Computed values

With PBEsol+D3(BJ), we obtain for calcium cadmium copper oxide (CaCdCu4O6) in Pmm2, No. 25 (+1.5% biaxial strain in the (100) plane) a density of states within about 0.4 eV of the Fermi energy of 0.296 states/eV per atom. Calculations on strontium palladium oxide (Sr2PdO4) in Cmmm, No. 65 with HSE06 hybrid DFT yield a calculated electronic band gap of 2.5 eV. With DFT (PBEsol), we obtain for BaPbO3 in R-3 a static dielectric constant ε_0 of 15. With DFT (PBEsol), we obtain for Cs3AgF4 in Immm an electron effective mass of 0.61 mₑ. Calculations on In4LaCd in P4/mmm with r2SCAN meta-GGA yield a min. optical phonon freq. at Γ (imag. as negative) of 39.34 1/cm. Calculations on Cr2La2O3Te2 in I4/mmm, No. 139 with PET-OMat-S (machine-learned potential) (remark: not the ground state) yield a mean atomic volume of 21 Å³/atom. Calculations on LaLiZn2Al intermetallic in Imm2, No. 44 with AM05 yield a density of states within about 0.2 eV of the Fermi energy of 0.800 states/eV per atom. Calculations on ZnMgSi2Sb3P in P1, No. 1 (+0.8% uniaxial strain along [001]) with HSE06 hybrid DFT yield a mean atomic volume of 26 Å³/atom.